{"formula": "Cs3(CN)2Cl", "sg": "P-3m1", "xc": "r²SCAN", "formation energy [eV per atom]": -0.8}
{"formula": "sodium molybdenum rhenium oxide (NaMoRe₂O₆)", "sg": "#2", "case": "no spin", "xc": "r²SCAN", "formation energy [eV per atom]": -1.8}
{"formula": "scandium titanium antimonide (ScTi₃Sb₄)", "sg": "#166", "xc": "r²SCAN+rVV10", "formation energy [eV per atom]": -0.7}
{"formula": "Pd5As3", "sg": "Pmmn", "xc": "r²SCAN+rVV10", "formation energy [eV per atom]": -0.3}
{"formula": "Ta4Ge", "sg": "P4/nbm", "xc": "r²SCAN", "formation energy [eV per atom]": -0.2}
{"formula": "stannite Cu2CdSnSe4", "sg": "I-42m", "xc": "r²SCAN", "formation energy [eV per atom]": -0.5}
{"formula": "As2 C2 Ca1", "sg": "#160", "xc": "r²SCAN", "formation energy [eV per atom]": -0.4}
{"formula": "MoCu₃ intermetallic", "sg": "#2", "xc": "r²SCAN", "formation energy [eV per atom]": 0.0}
{"formula": "zirconium aluminum antimonide (Zr₂AlSb₂)", "sg": "#71", "xc": "r²SCAN+rVV10", "formation energy [eV per atom]": -0.6}
{"formula": "titanium chromium aluminum nitride (Ti₁₁CrAl₆N₆)", "sg": "#157", "xc": "r²SCAN", "formation energy [eV per atom]": -1.2}
{"formula": "ordered Ba₀.₅Ca₀.₅S", "sg": "#166", "xc": "r²SCAN", "formation energy [eV per atom]": -2.4}
{"formula": "HfAl₄ intermetallic", "sg": "#63", "case": "no spin", "xc": "r²SCAN", "formation energy [eV per atom]": -0.3}
{"formula": "Ti₅NbNi₄ intermetallic", "sg": "#83", "xc": "r²SCAN", "formation energy [eV per atom]": -0.3}
{"formula": "zirconium oxide (Zr₃O)", "sg": "#193", "xc": "r²SCAN", "formation energy [eV per atom]": -1.4}
{"formula": "TiMo4Ga2", "sg": "Pmm2", "xc": "r²SCAN", "formation energy [eV per atom]": -0.3}
{"formula": "LiNbO3-type FeInO₃", "xc": "r²SCAN+U", "formation energy [eV per atom]": -1.8}